Simulation summary

ZnO [F-43m], at p = 3 GPa
functional: DFT-PBE
a-axis length: 4.595 Å
theoretical density: 5.573 g/cm^3
average nearest-neighbor distance ⟨dNN⟩: 1.990 Å
average of the 4 shortest interatomic distances from the O site: 1.990 Å
experiment: ZnO (P63mc) at ambient pressure: density 5.61 g/cm³ (theoretical density); ZnO (zinc-blende, F-43m) at ambient pressure: a = 4.47 Å